DFT results

* the reactant complex of the gas-phase protolysis Ti(CH3)Cl3 + CH3CH(CH3)OH → Ti(CH3CH(CH3)O)(CH3)Cl2 + HCl, singlet: ωB97X-D3(BJ) r(Ti–Cl) of the scissile bond 2.26 angstrom, Ti-Cl Mayer bond order (bond broken by the reaction) 0.97, r(H–O) of the scissile bond 0.97 angstrom, H-O Mayer bond order (bond broken by the reaction) 0.93, d(Ti–O) for the bond formed by the reaction 2.18 angstrom, Ti-O MBO (bond formed on reaction) 0.30
* transition state of the gas-phase protolysis Ti(NH2)2CpCl + NH3 → Ti(NH2)3Cp + HCl, on the singlet potential energy surface: ωB97X-D3(BJ) breaking titanium–chlorine bond distance 4.33 angstrom, Mayer bond order for the Ti-Cl bond being cleaved 0.00, breaking hydrogen–nitrogen bond distance 3.77 angstrom, Mayer bond order for the H-N bond being cleaved 0.00, forming Ti–N bond length 1.91 angstrom, Mayer bond order between the bond-forming Ti and N atoms 1.14